## MoCl₄* dissociation to MoCl₃* + Cl* on B/Mo(321) with 16.2 B atoms/nm², 1.11 nm² of surface per periodic cell
RPBE//rev-vdW-DF2 results
remark: the search may have missed a lower arrangement of the layer
transition-state energy referenced to the vapor-phase reactant: -1.66 eV
difference in gas-referenced transition-state energy between the covered and clean surfaces (covered − clean): 2.06 eV

## aluminium nitride [F4̄3m], brittle cleavage parallel to the (111) crystallographic plane, fracture surfaces ending in Al and N layers respectively, originally 1.89 Å apart
r2SCAN results
remark: not checked against measurements
theoretical cohesive strength for rigid-block separation: 55.9 GPa
opening displacement at peak traction: 0.6 Å

## boron on the silicon site near the interface of HfO₂/SiO₂ on Si₀.₇₅Ge₀.₂₅(001) strained to silicon, 7.3 Å deep in Si₀.₇₅Ge₀.₂₅, from interface 1 at its top (001) face bordering SiO₂
r2SCAN results
remark: one site in one model; shallow levels aren't counted
defect charge q stable over the whole Si₀.₇₅Ge₀.₂₅ bandgap: -1 e

## β-trisilicon tetranitride, As-for-Si substitution (As(Si)), defect charge -3, off-center As resembling an interstitial next to a vacancy, scattering by free carriers excluded, mean over crystal directions
HSE06 (partly with r2SCAN force constants) + T-matrix and Boltzmann transport results
remark: the same calculation in r2SCAN missed its lab check on dopants that give free carriers; the defect's scattering is probably a little low; this method makes the pure crystal's conductivity far too high
κ_lat(300 K) at a defect concentration of 1×10¹⁷ cm⁻³: 203 W/(m·K)
lattice thermal conductivity at 300 K for a defect concentration of 1 × 10¹⁸ cm⁻³: 194 W/(m·K)
lattice thermal conductivity (LTC) with 1 × 10^19 defects/cm^3 at T = 300 K: 144 W/(m·K)
phonon thermal conductivity at 300 K and a defect density of 1 × 10²⁰ cm⁻³: 61.1 W/(m·K)